First-principles data

| Crystal | Space group | Method | Remark | Result |
|---|---|---|---|---|
| Co₆PdPtSi₄ | No. 6 | HSE | doubtful: it includes the strain energy of another functional's geometry | energy of formation -0.40 eV/atom |
| Au₅Bi₂CoGa₂ | No. 156 | PET-OMat-S (machine-learned potential) | - | energy of formation 0.03 eV/atom |
| MnSb₂Y | No. 129 | HSE | - | net moment 0.07 μB/atom |
| Ag₂Al₄NiRh | No. 44 | HSE | doubtful: it includes the strain energy of another functional's geometry | energy of formation -0.49 eV/atom |